DFT results

DFT-HSE06 run on corundum (Al2O3), Al-site Rh, charge -3, spin 1/2, about C1 symmetry, nucleus: O with 4 Al at 1.85 to 2.00 Å, 2.97 Å from the atom with the most spin (remark: this charge is never the stable one) finished: PAW-sphere p spin population of the atom = 0.010 electrons
DFT-HSE06 run on monoclinic ZrO2 (#14), complex of Zr-site La and Zr-site Ta, charge +1, spin 1/2, about C1 symmetry, nucleus: O with 1 O at 2.09 Å, 1 Ta at 2.12 Å and 3 Zr at 2.22 to 2.71 Å, with the most spin (remark: a lower, rearranged state exists) finished: PAW-sphere p spin population of the atom = 0.484 electrons
DFT-HSE06 run on o-HfO2 (#29), complex of Hf-site Mg and the H interstitial, charge 0, spin 1/2, about C1 symmetry, nucleus: O with 2 Hf at 2.00 to 2.09 Å and 1 Mg at 2.13 Å, 2.64 Å from the atom with the most spin (remark: this charge is never the stable one; the electron may be partly the host's own) finished: PAW-sphere p spin population of the atom = 0.040 electrons
DFT-HSE06 run on quartz (SiO2) (#154), complex of Si-site Hf and O-site S, charge +1, spin 1/2, about C1 symmetry, nucleus: O with 2 Si at 1.62 Å, 3.25 Å from the atom with the most spin finished: PAW-sphere p spin population of the atom = 0.009 electrons
DFT-HSE06 run on monoclinic Ga2O3, complex of Ga-site Fe and O-site S, charge +2, spin 5/2, on the O site with 3 Ga at a mean 1.91 Å and the Ga site with 6 O at a mean 2.00 Å, about C1 symmetry, nucleus: O with 3 Ga at 1.88 to 2.13 Å and 1 Fe at 2.02 Å, 2.02 Å from the atom with the most spin finished: PAW-sphere p spin population of the atom = 0.078 electrons